According to DFT (r2SCAN), Ca3GaAs3 (space group Pnma) has a B_0 of 50 GPa.

According to DFT (r2SCAN), hexagonal plutonium trihydride (space group P6₃/mmc, No. 194) has a B_0 of 76 GPa.

At the r²SCAN+rVV10 level, C2H2O4·2H2O (space group P21/c) shows a splitting of the top two valence bands of 0.00 eV.

According to DFT (r2SCAN), Ba₃In₂Si₂ (space group Immm, No. 71) has an elastic shear modulus of 22.0 GPa, a tensile modulus of 54.7 GPa, a transverse contraction ratio of 0.24, a D_calc of 4.86 g/cm3, a bulk modulus B of 35.3 GPa and a universal elastic anisotropy index of 0.45.

At the DFT (r2SCAN) level, Ba2ZnWO6 (space group Fm-3m) shows a B/G ratio of 2.30, a longitudinal wave speed c_L of 5.42 km/s, a transverse elastic wave velocity v_t of 2.84 km/s, an average sound velocity of 3.18 km/s, a Θ_D of 398 K and an amorphous limit of the lattice thermal conductivity of 1.1 W/m-K.

According to r²SCAN+rVV10, PbInPuCl₆ (space group P3̄1c, No. 163) has a closest Pu–Cl contact distance of 2.73 Å, a closest Pb–Cl contact distance of 2.89 Å and a closest In–Cl contact distance of 3.13 Å.

According to DFT (r2SCAN), Rb₃TcH₈ (space group I4̄2m, No. 121) has a formation energy of -0.3 eV per atom.

At the DFT (r2SCAN) level, Zr₂VAlN (space group P4/mmm, No. 123) shows an occupation n_2p per N atom of 4.1 and a barycentre of the filled part of the N 2p band referenced to the Fermi energy of -5.61 eV.

At the r²SCAN+U level, CaCoTe₂O₈ (space group Cmmm, No. 65) shows an energy separation to the next valence band of the same spin of 0.20 eV.

According to r²SCAN+rVV10, CePmO₂I₂ (space group P4mm, No. 99) has a net magnetisation (Pm-4f moments not included) of 1 μB per formula unit and a magnetisation without the promethium 4f contribution of 0.077 T.

According to DFT (r2SCAN), MnAgZn2 (space group Fm-3m) has a D(E_F) of 0.33 per eV per atom.

According to r²SCAN+U, NiHfF₆ (space group R3̄, No. 148) has an occupation n_3d per Ni atom of 8.1, an occupied Ni 3d band centre relative to the VBM of -1.29 eV, an occupation n_5d per Hf atom of 1.4, an occupied Hf 5d band centre relative to the VBM of -3.73 eV, an occupation n_2p per F atom of 5.6 and an occupied F 2p band centre relative to the VBM of -2.83 eV.